At the r2SCAN level, ordered ZnSn0.5Ge0.5N2 [I-4, no. 82] (remark: without LO-TO splitting) shows a maximum zone-center phonon frequency (no LO-TO splitting) of 720 1/cm.

According to r2SCAN, Cu2 Na2 O11 Si4 [P-1, no. 2] (remark: without LO-TO splitting) has a maximum zone-center phonon frequency (no LO-TO splitting) of 1181 1/cm.

According to r2SCAN, the cobalt gallium germanide Co3Ga2Ge [Cmmm, no. 65] (remark: without LO-TO splitting) has a maximum zone-center phonon frequency (no LO-TO splitting) of 266 1/cm.

At the r2SCAN level, the strontium gadolinium fluoride SrGdF5 [C2/c, no. 15] (remark: has imaginary modes; without LO-TO splitting) shows a maximum zone-center phonon frequency (no LO-TO splitting) of 454 1/cm.